At the DFT-r2SCAN level, MnPd3Al4 (P4/mmm) (remark: doubtful) shows a cell volume per atom of 14.2 Å3/atom.
At the DFT-PBEsol level, a neutral Mg interstitial in MgZr6Bi2 (P31m) (27-atom cell, from the pure elements) shows a formation energy of 2.81 eV.
At the DFT-HSE06 level, neutral antisite Si on the Se sublattice (SiSe) in a sheet of Si2Se (24 atoms/cell) shows a separation of the outermost nuclei along the surface normal of 7.147 Å, an average displacement of first-nearest-neighbor atoms away from the defect site of -0.074 Å and a largest host-atom relaxation distance of 0.618 Å.
At the DFT-PBEsol level, a neutral F interstitial defect (F_{i}) in infinite-layer CuCaO2 (32-atom cell, μi = μi(pure element)) shows a formation energy of -1.28 eV.
At the vdW-DF-C09 level, substitutional Bi on the Sb site (Bi_{Sb}) (6-fold site) in KV3Sb5 (potassium vanadium antimonide) (P6/mmm) (1 in every 15 substituted) shows a DOS near EF (about ±0.4 eV) of 0.625 states/eV per atom.
At the DFT-PBEsol level, a neutral O vacancy (VO) (site 1 of 2) in YGe2TaO8 (I-4m2) (36-atom cell, μi = μi(pure element)) shows a formation energy of 3.56 eV.
According to DFT-PBEsol, Pb5SSe3Te (I4mm) has a lowest ω_opt(Γ) (< 0 if imaginary) of -35.50 cm-1.
At the SevenNet-l3i5 (machine-learned potential) level, Sn2Ni2Sr2N (C2/m) (remark: without LO-TO splitting) shows a highest phonon wavenumber at q = 0 (without LO–TO splitting) of 678 cm-1.
At the rVV10 level, a sheet of TiHf3S4Se4 (Pm) (2 monolayers) shows an E_vac − E_CBM of 5.53 eV.
According to mBEEF, LaKGeSe4 (P21) has a calculated maximum gap around the Fermi energy of 2.237 eV and a calculated HOMO-LUMO gap of 2.237 eV.
At the DFT-PBEsol level, a (110)-oriented surface of In5TiSc4 (P4/mmm) (6.6-Å-thick slab) shows a work function φ of 3.89 eV.
According to rev-vdW-DF2, a sheet of BiSb3SeTe5 (Cm) (1 ML) (remark: doubtful) has a reciprocal of the direction-averaged inverse hole effective mass of 0.274 m_0.
At the DFT-r2SCAN level, ZnCd2MgS4 (R3m) shows a lattice constant a of 4.022 Å and a lattice parameter c of 39.77 Å.
According to DFT-HSE06, CdCu2SiS4 (Pmn21) has a calculated maximum gap around the Fermi energy of 2.377 eV and a calculated HOMO-LUMO gap of 2.377 eV. Measurements on CdCu2SiS4 (Pmn21) find a band gap of 2.45 eV (wurtz-stannite, 300 K, indirect).
According to DFT-PBEsol, a (001) film of Au3Pd4 (slab thickness ca. 10 Å, Miller indices {110} in the underlying cubic lattice, Pt substitution at the outermost Pd positions) has a nearest-neighbor distance averaged over all atoms of 2.721 Å, a separation of the outermost nuclei along the surface normal of 8.216 Å and a first-neighbor distance from a substitutional site to the film's host atoms of 2.705 Å.
At the r²SCAN+D3(BJ) level, a (100)-oriented surface of PdRb2H4 (P42/mnm) (5.8-Å-thick slab) shows an E_vac − E_VBM of 4.49 eV.